With r2SCAN+rVV10, we obtain for the reaction PhCOOH → C7H5O2* + H* (by O-H scission; PhCOOH = benzoic acid) on bare W(110) (1.13 nm² cell) an O–H separation at the saddle point for the bond that breaks of 1.25 Å, a lower bound on the imaginary frequency of the transition state of 1390 cm^-1 and a ZPE(TS) − ZPE(separated reactants) of -0.30 eV.
Calculations on the gas-phase ion-pair formation e⁻ + MoF5(SMe) → MoF5⁻ + SMe⁺ + e⁻ with r2SCAN-D4//ωB97X-D3(BJ) (remark: not checked against measurements) yield a thermochemical threshold E_th(0 K) of 7.93 eV.
With ωB97M-V//ωB97X-D3(BJ), we obtain for the gas-phase dissociation W(O)H → WO + H (remark: not checked against measurements; a ground state's spin is unsure) a bond dissociation energy (BDE) at 0 K of 2.67 eV.
Calculations on the process that consumes W(C₆H₆)₂(g), 2 SiCl₄(g) and 4 H₂(g) to deposit WSi₂(s) and evolve 2 C₆H₆(g) and 8 HCl(g) with rev-vdW-DF2 (remark: this method missed its lab check, putting depositions too far uphill) yield a reaction energy without zero-point or thermal corrections of 2.44 eV, a reaction free energy at 200 °C with each gas at 1 bar of 0.15 eV, a reaction free energy at 300 °C with each gas at 1 bar of -0.33 eV and a reaction free energy at 400 °C with each gas at 1 bar of -0.81 eV.
Calculations on a vacancy of Si next to interstitial H in diamond cubic Si (Fd-3m) (net spin 0 μB at charge +1 and 1 μB at charge 0) with HISS (remark: such values missed their lab check) yield a photoluminescence linewidth at 0 K for recombination of a valence-band hole with the defect in charge state 0 of 0.07 eV.
With r2SCAN meta-GGA, we obtain for Zn replacing Ni at the (110) twin boundary in NiSi with the MnP structure (Ni-site substitution at the site of greatest compression, GB area per solute 0.68 nm²) (remark: not checked against measurements) a solute segregation energy, referenced to a substitutional site in bulk NiSi (negative values favour segregation) of -0.01 eV.
With ωB97M-V//PBE0-D3(BJ), we obtain for the gas-phase reaction CoCp(vtms)(CO) → CoCp(CO) + SiMe3(vinyl) (vtms: vinyltrimethylsilane) (remark: this method missed its lab check; unsure, as CCSD(T) disagrees) a DH_298 (bond dissociation enthalpy) of 88.4 kJ/mol, a reaction Gibbs energy, Δ_rG, at T = 298 K and p = 1 bar of 25 kJ/mol, a reaction Gibbs energy, Δ_rG, at T = 500 K and p = 1 bar of -19 kJ/mol and a reaction Gibbs energy, Δ_rG, at T = 700 K and p = 1 bar of -63 kJ/mol.
With r2SCAN-D4//PBE0-D3(BJ), we obtain for the gas-phase reaction MoCpEt(CO)3 → MoCpH(CO)3 + C2H4 (remark: not checked against measurements) a ΔH‡ (298 K), one step of 188.8 kJ/mol.
Calculations on the reaction B-N + H2 → B-H + H-N of one molecule with one B-N bond in amorphous SiBCN containing 8 atomic percent hydrogen (modeled as Si₂₈B₂₄N₅₄C₈H₁₀) (for a typical B–N bond of 1.46 Å, with 2 N and 1 C neighbors on the attacked B and 2 B and 1 Si on the leaving N, whose other bonds make angles of 113° and 137° with this bond) with PBE0-D3(BJ) on r2SCAN+rVV10 geometries (remark: barely checked against measurements; the glass is a bond-switching model; other bonds change too; this glass's gap and easiest reactions may be those of defects; probably about 0.2 eV too low, to judge by coupled cluster on molecules) yield a saddle-point energy (isolated molecule + pristine glass taken as zero) of 1.66 eV and a barrier to reaction from the molecule's energetically most favourable state beside the bond of 1.84 eV.
With LDA on r2SCAN+rVV10 geometries, we obtain for a free-standing (001) film of 6 cation layers cut from anatase (I41/amd) TiO2 (2×2 cell, with 3 NH3 taken up on each face per 57 Å² cell) (remark: not checked against measurements; sensitive to the arrangement of H) a magnitude of the vacuum-level step across the film of 0.52 eV.
Calculations on the gas-phase reaction SnCl3(NHEt) → SnHCl3 + HN=CHMe with PBE0-D3(BJ) (remark: not checked against measurements) yield a ΔH‡ (298 K), one step of 217.6 kJ/mol and a one-step entropy change on activation at 298 K and 1 bar of -4 J/(mol K).
With BEEF-vdW on rescaled rev-vdW-DF2 geometries, we obtain for W in place of one Si atom 2.7 Å below the Si-terminated hexagonal MoSi2(10-11) surface (remark: the same calculation in rev-vdW-DF2 missed its lab check on pure metals) an energy to replace one silicon atom with tungsten using the elemental solids as reservoirs of 2.01 eV and an E_segr from a like site at 4.5 Å depth to this site (negative if exothermic) of -0.50 eV.
Calculations on the decomposition of chemisorbed or physisorbed SiClI to surface-bound SiI and Cl on Co/Si-terminated CoSi(100) with r2SCAN+rVV10//rev-vdW-DF2 (remark: not checked against measurements; the slab's lower magnetic state isn't used) yield a reaction energy for separately adsorbed reactants and products of -0.06 eV.
With CCSD(T)-corrected RPA+rSE//r2SCAN+rVV10, we obtain for SiCl₄ on mixed F/NH-terminated β-Si₃N₄(0001), 6.0 F and 6.0 NH per nm² (adsorbed as the whole molecule, 0.67 per square nanometre) (remark: not checked against measurements) an energy of adsorption, negative when adsorption is favorable of -0.33 eV.
Calculations on wurtzite ZnO with Cd on 8.33% of the cation sites (stress-free, one quasi-random Zn44Cd4O48 cell, single domain) with HSE06 hybrid DFT (remark: not checked against measurements) yield a piezoelectric coefficient e33 of 1.19 C/m2, a piezoelectric coefficient e31 of -0.57 C/m2, a piezoelectric coefficient e15 of -0.44 C/m2 and a piezoelectric stress constant e31,f of a clamped thin film of -1.17 C/m2.
Calculations on the reaction in water of the OH⁻ anion with the silicon nitride model compound Si(OH)₂F-NHSiH₃ to break the Si–N bond (explicit solvation by 3 further H2O, 1 mol dm⁻³ etchant, by an associative mechanism) with DLPNO-CCSD(T)/CBS//B3LYP-D4 plus ωB97M-V/SMD solvation (remark: this method missed its lab check; ωB97M-V's Si-N barriers are far below those from measured etch rates) yield a free energy of activation ΔG_act (25 °C, max. rise from reactants or any prior minimum) of 54.6 kJ/mol and a log10 of the per-bond transition state theory rate in s⁻¹ at 25 °C in 1 M etchant of 3.2.
With HSE06 on r2SCAN geometries, we obtain for an O atom (bonded to 3 Ga and 1 Zn; 3.23 Å from the defect) at interstitial H (charge -1; as H on metal; nearest metals Zn at 1.7 Å, Ga at 1.7 Å, Zn at 3.1 Å, Ga at 3.2 Å and Zn at 3.2 Å) in amorphous Ga-Zn oxide (Ga:Zn = 5:1) (remark: such values missed their lab check; a learned potential made the glass; usually not the lowest form at this charge; includes a lasting rearrangement of the glass) a ¹⁷O QCC (C_Q) of -2.22 MHz.
Calculations on an isolated pair of neutral Si and Mn atoms (lowest electronic state found, head-on collision, by centre-of-mass energy) with scalar-relativistic LDA (remark: not checked against measurements) yield a closest-approach distance at 1000 eV of 0.4451 Å and a closest-approach distance at 3000 eV of 0.294 Å.
Calculations on a Si dangling bond (backed by two Si and one Ge) with added Cl near the interface of HfO2/SiO2 on Si0.75Ge0.25(001) strained to Si (interface 1 (upper (001) face of Si₀.₇₅Ge₀.₂₅ under SiO₂), 0.5 Å into Si₀.₇₅Ge₀.₂₅) with HSE06 hybrid DFT (remark: one site in one model) yield a total spin moment in charge state 0 of 0.00 μB, a Cl–Si bond length, the shortest bond of the Cl atom, in charge state 0 of 2.068 Å and an IAO charge on the chlorine atom (q = 0) of -0.28 e.
Calculations on gaseous AlCpCl2 (name: dichloro(cyclopentadienyl)aluminium) with ωB97X-D3(BJ) yield a q_Hirshfeld(Al) of 0.46 e, a Hirshfeld fragment charge of Cp of 0.05 e and a charge on each chlorine atom by Hirshfeld partitioning of -0.25 e.
Calculations on a neutral Na atom interacting with a neutral Al atom in vacuum (for the lowest state found, signed by the polarity of the aluminum end) with scalar-relativistic r2SCAN yield a dipole moment μ at an interatomic distance of 1.4 Å of -3.96 D, a dipole moment μ at an interatomic distance of 1.5 Å of -4.06 D, a dipole moment μ at an interatomic distance of 1.6 Å of -4.14 D, a dipole moment μ at an interatomic distance of 1.8 Å of -4.35 D, a dipole moment μ at an interatomic distance of 2 Å of -2.96 D and a dipole moment μ at an interatomic distance of 2.2 Å of -3.61 D.
Calculations on the reaction MoHCp(CO)3(g) + 5 NH3(g) → Mo(s) + 5 HCN(g) + 3 CO(g) + 8 H2(g) with r2SCAN+rVV10//rev-vdW-DF2 (remark: this method missed its lab check, putting depositions too far uphill) yield a reaction energy without zero-point or thermal corrections of 14.24 eV, a reaction free energy at 200 °C with each gas at 1 bar of 5.80 eV, a reaction free energy at 300 °C with each gas at 1 bar of 4.44 eV and a reaction free energy at 400 °C with each gas at 1 bar of 3.06 eV.
With r2SCAN + Boltzmann transport with a constant mean free path, we obtain for LuCoC₂ (Amm2) (crystal structure from r²SCAN, cell edges a, b, c in order of increasing length) (remark: this method missed its lab check; a component's sign depends on the scattering that is assumed; the bands' parts of the mean Hall coefficient nearly cancel, so unequal scattering could change even its sign; so anisotropic that a polycrystal's value can lie far from the mean) a normal Hall coefficient at 295 K (low field along a, negative for n-type conduction) of 7.85 ×10⁻¹⁰ m³/C, a 295 K ordinary Hall coeff. (low field, B along b, − for electrons, + for holes) of 1.48 ×10⁻¹⁰ m³/C, a low-field ordinary Hall coefficient R_H at 295 K for B ∥ c of -6.35 ×10⁻¹⁰ m³/C and an ordinary Hall effect (OHE) coefficient averaged over orientations at 295 K (weak field, negative for electrons) of 0.992 ×10⁻¹⁰ m³/C.
Calculations on Na on As's site in monoclinic As2Se3 (P21/c) (on the 4e site with 3 Se neighbours at a mean 2.42 Å) with HSE06 hybrid DFT yield a shortest Na–Se bond length, q = +2 of 2.86 Å, an off-center distance of the Na dopant, charge state +2 of 1.51 Å, a shortest Na–Se bond length, q = 0 of 2.98 Å, an off-center distance of the Na dopant, charge state 0 of 1.22 Å, a shortest Na–Se bond length, q = -2 of 2.85 Å and an off-center distance of the Na dopant, charge state -2 of 0.49 Å.
Calculations on an In atom (bonded to 6 O at 2.06 to 2.32 Å) in a-InGaZnO (In:Ga:Zn = 3:1:2) (defect-free, melt-quenched sample 7) with HSE06 on r2SCAN geometries (remark: such values missed their lab check, which had only other elements; a learned potential made the glass; the sign means little, as η is near 1) yield a ¹¹⁵In quadrupolar coupling constant C_Q of 227 MHz.
With PBE0-D3(BJ), we obtain for the gas-phase reaction GeF4(OMe2) → GeF4 + Me2O (remark: not checked against measurements) a DH_298 (bond dissociation enthalpy) of 36.5 kJ/mol and an entropy of reaction, ΔS_rxn (T = 298 K, P = 1 bar) of 145 J/(mol K).
With HSE06-D3(BJ)//r2SCAN+rVV10 with a ωB97M-V cluster correction, we obtain for the etch step (*O)3Si(OH) + HF(g) + H2O(g) → (*O)3SiF + H2O(g) + H2O(g) (HF replacing OH, with H2O as the proton's relay) on amorphous SiO2 with 1.4 free OH per nm² (at the Si that starts bonded to O at 1.62, O at 1.64, O at 1.64 and O at 1.66 Å, whose 1.62 Å bond breaks, 1.45 nm² cell) (remark: r2SCAN+rVV10 missed its lab check on barriers; one patch of a glass that a learned potential made; one site of one small amorphous model; other bonds change too; the surface is metastable, as it has a lower form) a ΔE‡ measured from the separated reactants of -0.29 eV, an activation energy of the reverse reaction starting from the adsorbed products of 0.85 eV and an overall energy barrier (largest increase from any state to a subsequent one, including desorption) of 0.75 eV.
With r2SCAN with HSE06 band edges, we obtain for an interstitial W atom in tetragonal GeO₂ (remark: a lower state may be missing; spin-orbit coupling matters here, and is left out; less sure for a partly filled d or f shell; an unsure finite-size correction; the host's gap may be too narrow) a charge-state transition level (+2/+3) referenced to the VBM of 2.70 eV and a charge-state transition level (+2/+3) under the CBM of 1.06 eV.
With r2SCAN ΔSCF on r2SCAN+rVV10 geometries, we obtain for an N atom (in C6H18N3Si; bonded to 2 C and Si; one of 3 alike) of reacted SiH(NMe2)3 (split into C6H18N3Si (on O) and H (on Ru)) on (2×2)-O_hcp/Ru(0001) at θ_O = 0.25 (areal coverage of 0.99 per square nanometer) (remark: its lab check passed, but had no case like this; other products may be lower; the hole is probably overscreened in this small cell) a binding energy of the N 1s photoemission line (zero at the Fermi level, calibrated using one measured line) of 398.90 eV.
With scalar-relativistic Hartree-Fock, we obtain for a neutral Rh atom interacting with a neutral Tl atom in vacuum (lowest-energy state found, with respect to the isolated atoms) (remark: not checked against measurements) an interaction energy at a separation of 0.4 Å of 8167.5 eV, an interaction energy at a separation of 0.45 Å of 5696.3 eV, an interaction energy at a separation of 0.5 Å of 4094.2 eV, an interaction energy at a separation of 0.6 Å of 2270.0 eV, an interaction energy at a separation of 0.7 Å of 1313.1 eV and an interaction energy at a separation of 0.8 Å of 774.4 eV.
Calculations on an ordered monolayer of the phosphonic acid C6H6F9O3P (R-PO(OH)2 → RPO3H* + H*, R = 1H,1H,2H,2H-perfluorohexyl, H* on a surface anion) on bare (111)-oriented Cu₂O surface (surface density 3.23 molecules per nm², 1 in each cell) with optB88-vdW on rev-vdW-DF2 geometries (remark: not checked against measurements; a non-stoichiometric surface may be more stable; includes a rearrangement of the surface) yield an average reaction energy per adsorbate (uncoated surface and gas as reference, negative = favourable) of -3.05 eV.
With harmonic transition-state theory on optB88-vdW//rev-vdW-DF2, we obtain for the reaction Si2H6* → SiH3SiH2* + H* on Rh(111) precovered with 9.9 Si per nm² (1.01 nm² cell) (remark: the same calculation in rev-vdW-DF2 missed its lab check on clean surfaces' barriers) a log₁₀ of the forward rate constant k_f (s⁻¹) at 200 °C of 9.0, a log₁₀ of the forward rate constant k_f (s⁻¹) at 300 °C of 9.4, a log₁₀ of the forward rate constant k_f (s⁻¹) at 400 °C of 9.8, a log10 of the reverse rate constant in s⁻¹ at 300 °C, per site at unit coverages of 1.6 and a log10 γ at 300 °C, γ = reaction probability per gas-surface collision of -1.8.